r²SCAN shifted to the HSE06 gap gives Y3Ag3SnS8 [R-3m] an ordinary refractive index at 589 nm of 2.75 and a refractive index nc at 589 nm of 2.63.

r²SCAN+rVV10 shifted to the HSE06 gap predicts that BaAgMgCl6 [C2] has a refractive index at 589 nm for light polarized at 36° to a of 1.62, a refractive index at 41° from [001] at a wavelength of 589 nm of 1.95 and a real part of the refractive index for E ∥ b at 589 nm of 2.17.

r²SCAN+rVV10 shifted to the HSE06 gap predicts that C5H6N2 [P212121] has a refractive index for 589 nm light polarised parallel to the a-axis of 1.88, a real part of the refractive index for E ∥ b at 589 nm of 1.66 and a refractive index nc at 589 nm of 2.03.

r²SCAN+rVV10 shifted to the HSE06 gap predicts that Fr4ZnP2 [R-3m] has an ordinary refractive index at 589 nm of 2.92 and a refractive index nc at 589 nm of 3.05.

r²SCAN shifted to the HSE06 gap gives RbPu(SO4)2 [P2/c] a refractive index at 17° from [001] at a wavelength of 589 nm of 1.58, a refractive index at 589 nm for light polarized at 12° to a of 1.62 and a real part of the refractive index for E ∥ b at 589 nm of 1.62.

r²SCAN+rVV10 shifted to the HSE06 gap predicts that Ba5Sb3 [P63/mcm] has an ordinary refractive index at 589 nm of 3.92 and a refractive index nc at 589 nm of 3.54.

r²SCAN+rVV10 shifted to the HSE06 gap predicts that europous iodide [Pnma] has a refractive index for 589 nm light polarised parallel to the a-axis of 2.00, a real part of the refractive index for E ∥ b at 589 nm of 2.00 and a refractive index nc at 589 nm of 2.02.

r²SCAN+rVV10 shifted to the HSE06 gap gives BaMgS2 [Cmcm] a refractive index for 589 nm light polarised parallel to the a-axis of 2.18, a real part of the refractive index for E ∥ b at 589 nm of 2.18 and a refractive index nc at 589 nm of 2.15.

r²SCAN+rVV10 shifted to the HSE06 gap predicts that YCl4 [C2/m] has a refractive index at 32° from [001] at a wavelength of 589 nm of 1.61, a real part of the refractive index for E ∥ b at 589 nm of 1.62 and a refractive index at 589 nm for light polarized at 24° to a of 1.73.

r²SCAN+rVV10 shifted to the HSE06 gap gives Cs2LiIrBr6 [P-3m1] an ordinary refractive index at 589 nm of 1.99 and a refractive index nc at 589 nm of 1.98.

r²SCAN shifted to the HSE06 gap with spin–orbit coupling predicts that PbAsF5 [P1] has a refractive index at 589 nm for light polarized at 33° to a of 1.74, an index of refraction at 29° to the b-axis for a wavelength of 589 nm of 1.77 and a refractive index at 32° from [001] at a wavelength of 589 nm of 1.82.

r²SCAN+rVV10 shifted to the HSE06 gap gives Cu2CdGeTe3S [Cm] a refractive index at 19° from [001] at a wavelength of 589 nm of 3.24, a real part of the refractive index for E ∥ b at 589 nm of 3.28 and a refractive index at 589 nm for light polarized at 54° to a of 3.52.

r²SCAN+U shifted to the HSE06 gap gives CrTcF6 [C2/m] a refractive index nc at 589 nm of 2.17, a real part of the refractive index for E ∥ b at 589 nm of 2.25 and a refractive index n at 589 nm for polarisation normal to (100) of 2.94.

r²SCAN+rVV10 shifted to the HSE06 gap gives C2H14B2N2 [P21/c] a refractive index at 589 nm for light polarized at 23° to a of 1.54, a real part of the refractive index for E ∥ b at 589 nm of 1.55 and a refractive index at 29° from [001] at a wavelength of 589 nm of 1.56.

r²SCAN shifted to the HSE06 gap predicts that CsAu(IO3)4 [C2] has a real part of the refractive index for E ∥ b at 589 nm of 1.94, a refractive index at 589 nm for light polarized at 7° to a of 2.08 and a refractive index at 589 nm nearly normal to the ab plane of 2.17.

r²SCAN+U shifted to the HSE06 gap gives KLiWF6 [C2/c] a refractive index at 26° from [001] at a wavelength of 589 nm of 1.48, an index of refraction at 3° to the b-axis for a wavelength of 589 nm of 1.49 and a refractive index at 589 nm for light polarized at 27° to a of 1.50.